* Sn2ZrS2Se4 (space group Cm): r²SCAN+D3(BJ) CBM effective mass 0.84 m0
* Hf2ZrS4Se2, V substituting for Zr in a sheet, 1 in 4: r²SCAN valence band maximum below the vacuum level 6.37 eV
* Pb3O4 (space group Pbam), Hf substituting for Pb (site 1 of 2), 1 in 12: HSE06 (remark: doubtful: it includes the strain energy of another functional's geometry) ΔE_sub -7.94 eV
* VLaO4 (001) (space group I41/a), thickness t = 14.8 Å: mTASK electron affinity χ 2.89 eV
* Ga2ZnY3, (110) thin film, ≈10 Å thick, Ga → Al substitution at the outermost Ga sites: PBEsol mean nearest-neighbor separation 3.000 Å, z_max − z_min of the atomic positions 7.727 Å, nearest-neighbour separation between a substitutional atom and the host film 3.039 Å
* 4H hexagonal Ag, Zr at a substitutional site (site 1 of 2), 1/36 substitution: PBEsol cell parameter a 2.878 Å, lattice parameter c 9.377 Å, average distance from the dopant site to its 12 nearest neighbors 2.891 Å, per-atom volume change ΔV/V_0 0.728 %
* Ge5Si7 (space group Pmm2), Co substitutional on Si (site 3 of 7), 1/28 substitution: HSE06 (remark: doubtful: the run may have ended in a false, metastable or unconverged electronic or spin state) theoretical gap between the highest occupied and lowest unoccupied levels 0.000 eV
* GaZn2Rh (space group P63/mmc), neutral Zn antisite on the Ga site, 32-atom supercell, elemental reference states: PBEsol formation energy E_f 0.48 eV
* VWNbTaS8 (space group Pmm2): PBEsol+DMFT largest screened d-shell local moment in the paramagnetic phase 0.868 μB, largest instantaneous d-shell magnetic moment 1.944 μB, quasiparticle mass renormalisation 1.555
* Ni2PdFeMn2 (110) (space group P4mm), thickness t = 5.8 Å: r²SCAN+rVV10 net magnetization 2.21 Bohr magnetons per atom
* PdTeI2 (space group P21/m), sheet, 2 layers: rev-vdW-DF2 electron affinity χ 5.59 eV
* HgAuRbS2 (space group P-1), N substitutional on S, 1/12 substitution: HISS theoretical gap between the highest occupied and lowest unoccupied levels 1.717 eV, net spin magnetisation per cell 1 μB, maximum site-projected spin moment 0.635 μB
* AgCuF6 (space group R-3), (11-20) surface, 5.2 Å film: PBEsol valence band maximum below the vacuum level 9.01 eV
* Sn2CdTe3 (space group I4/mmm): PBEsol average DOS within approximately ±0.4 eV of the Fermi level 0.232 states/eV per atom
* SrAg2GaS4 (space group I-42m), (100) surface, 10.1 Å film: r²SCAN mean nearest-neighbor separation 2.412 Å, separation of the film's two opposite outermost atomic planes 9.455 Å, shortest nearest-neighbor distance 2.260 Å
* Al2ScSi (space group I-4m2): optB88-vdW average DOS within approximately ±0.2 eV of the Fermi level 0.354 states/eV per atom, average band velocity magnitude at E_F 6.200 10⁵ m/s
* ScZrZn2 (space group Cmcm), (010) surface, 14.0 Å film: BEEF-vdW average DOS within approximately ±0.2 eV of the Fermi level 0.949 states/eV per atom
* PoO2 (space group Fm-3m), Bi substitutional on Po, 1/16 substitution: HLE16 theoretical largest spacing between adjacent energy levels near the Fermi level 2.079 eV, theoretical gap between the highest occupied and lowest unoccupied levels 0.106 eV
* AlNaSe2 (space group I-42d): LDA heat of formation -1.08 eV/atom
* GaIn2Ba (010) (space group Amm2), thickness t = 10.1 Å: r²SCAN+SOC (remark: doubtful) average DOS within approximately ±0.2 eV of the Fermi level 0.440 states/eV per atom
* MoNbTa4C3 (space group P3m1), neutral Ta-site vacancy (site 1 of 4), supercell size: 36 atoms: r²SCAN+rVV10 average DOS within approximately ±0.4 eV of the Fermi level 0.359 states/eV per atom
* Al7Ba2Ge (space group P-4m2), Pb substitutional on Al (site 3 of 5), 1/28 substitution: TM average DOS within approximately ±0.4 eV of the Fermi level 0.298 states/eV per atom
* Zr3Ni4Si4 (space group Immm), neutral Si interstitial, 33-atom cell, from the pure elements: HSE06 (remark: doubtful: it includes the strain energy of another functional's geometry) formation energy E_f 2.04 eV
* V8CdIr7 (space group C2/m), far pair: TM average DOS within approximately ±0.4 eV of the Fermi level 0.910 states/eV per atom